amorphous In-Ga-Zn oxide (In:Ga:Zn = 1:2:1), O atom (bonded to 1 In and 2 Ga; 3.56 Å from the defect) at interstitial H (charge -1; as a hydroxyl; nearest metals Ga at 2.3 Å, Ga at 2.4 Å, In at 2.5 Å, Ga at 2.6 Å and In at 2.9 Å) by LAK on r2SCAN geometries (remark: such values missed their lab check; a learned potential made the glass; metals trap two of the electrons, and in HSE06 such forms are almost never as stable as charge +1; includes a lasting rearrangement of the glass) → ¹⁷O NMR quadrupolar coupling parameter C_Q 5.53 MHz
the aqueous cleavage of the B-N bond of B(NH2)2-NHB(NH2)2 (a cluster model of boron nitride) by H3PO4, 3 further explicit waters, etchant at 1 mol/L, associative path by PBE0-D3(BJ)/SMD//B3LYP-D4 (remark: this method missed its lab check; the change with temperature is unreliable; probably overstates the barrier, as another protonated group would leave first) → per-bond log10 TST rate (rate in s⁻¹) for 1 M etchant at T = 80 °C 5.3, per-bond log10 TST rate (rate in s⁻¹) for 1 M etchant at T = 160 °C 6.8
HCO on CO/Mo(110) at a precoverage of 10.7 CO/nm², periodic surface cell of 1.12 square nanometres by rev-vdW-DF2 → shortest C-Mo distance (adsorbate C, surface Mo) 2.16 Å, shortest O-Mo distance (adsorbate O, surface Mo) 2.12 Å, internal C-H bond length of the adsorbate 1.10 Å, internal C-O bond length of the adsorbate 1.40 Å
bixbyite yttrium oxide, tin replacing yttrium (SnY), charge 0, spin 1/2, on the Y site with 6 O at a mean 2.28 Å, about S6 symmetry, nucleus: Y with 6 O at 2.28 to 2.29 Å, 5.3 Å from the atom with the most spin, mean of 6 alike by r2SCAN on HSE06 geometries (remark: this charge is never the stable one) → net spin within the atom's Voronoi cell 0.001 electrons
Sb at an Ta site in a-Ta75Si25, unweighted average over sites by r2SCAN (remark: a learned potential made the glass) → net atomic charge of Sb from Bader analysis -0.73 e, Bader volume of Sb 21.4 Å^3, local magnetic moment of Sb 0 μ_B, shortest Sb–X distance (X = any atom) 2.62 Å
hydroxylated monoclinic HfO2 (-111) facet with 2.3 terminal OH and 2.3 μ-OH groups per nm², surface O atom (bonded to 2 Hf, and to W of the adsorbate; 0.6 Å below the adsorbate-free surface's top heavy atom) beside intact adsorbed WCl6, adsorbate coverage of 0.76 per nm² by r2SCAN on r2SCAN+rVV10 geometries (remark: at best metastable, as a reacted form is lower; a bond of the surface opens) → net Bader charge of the oxygen atom in the ground state -1.13 e, final-state Bader charge of O, including the core-hole charge -0.75 e
cubic indium oxide, sulfur replacing oxygen (SO), q = +2, point group C1 by PBEsol at r2SCAN's lattice → d(S–O) at the defect 1.683 Å
hexagonal lanthanum oxide, oxygen self-interstitial (O(i)), spin state with total moment 1 μB for defect charge +1 and 0 μB for defect charge 0 by HSE06 (remark: one charge is never the lowest (negative U); the host also self-traps holes; from an extrapolated curve; such barriers missed their lab check, and real ones can be far lower) → classical hole capture barrier at charge 0 from the configuration coordinate diagram 0.09 eV, Marcus-theory energy barrier to hole capture, initial charge 0 0.10 eV